DFT results

We ran PBEsol on CsZnBi in P4/nmm and found that its lowest optical phonon at the zone centre (negative if imaginary) is 32.01 cm⁻¹.
We ran MACE-MPA-0 (machine-learned potential) on Fe5Sn7 in I4mm and found that its lowest optical phonon at the zone centre (negative if imaginary) is 56.33 cm⁻¹.
We ran PET-OMat-S+D3(BJ) (machine-learned potential) on Mg2Hg3Te5 in I-4m2 and found that its lowest optical phonon at the zone centre (negative if imaginary) is 18.57 cm⁻¹.
When Li3SbO4 in I4/mmm is calculated with PBEsol, the lowest optical phonon at the zone centre (negative if imaginary) is -127.2 cm⁻¹, the mean electronic relative permittivity is 4.092, the long-wavelength refractive index (mean over directions) is 2.023 and the birefringence (extraordinary less ordinary index) is -0.037.